First-principles data

Y3Ru2In (space group P4/mmm, No. 123), Zn incorporated on the In sublattice, site fraction 1/4 by hybrid DFT (HSE06) -> substitutional energy 0.54 eV
TiTaAl4 (space group I-4m2, No. 119), Cd incorporated on the Al sublattice (next to 8 Al and 4 Ti), site fraction 1/16 by DFT-PBEsol -> substitutional energy 0.71 eV
La2CuZn4Ga3 (space group C222, No. 21), Ag incorporated on the Zn sublattice (site 3 of 3), site fraction 1/12 by r²SCAN+D3(BJ)-ATM -> substitutional energy 0.37 eV
Sc2Ni (space group Fd-3m, No. 227), Fe incorporated on the Ni sublattice, site fraction 1/8 by TM (remark: doubtful: it includes the strain energy of another functional's geometry) -> substitutional energy 0.96 eV
Ag2Ga2Se3Te (space group C2, No. 5), Sn incorporated on the Ga sublattice, site fraction 1/8 by hybrid DFT (HSE06) (remark: doubtful: it includes the strain energy of another functional's geometry) -> substitutional energy 1.62 eV
CsCdZn3As3 (space group Pmm2, No. 25), Hg incorporated on the Zn sublattice (site 2 of 3), site fraction 1/12 by DFT (LDA) (remark: doubtful: it includes the strain energy of another functional's geometry) -> substitutional energy 0.65 eV
Hf5TiN6 (space group P-6m2), Nb substituting for Hf (site 3 of 3), 1 in 20 by DFT-PBEsol -> substitutional energy 1.10 eV
Hf2Zr3Se10 (space group P-1, No. 2), S incorporated on the Se sublattice (site 3 of 5), site fraction 1/20 by vdW-DF-cx (remark: doubtful: it includes the strain energy of another functional's geometry) -> substitutional energy -0.54 eV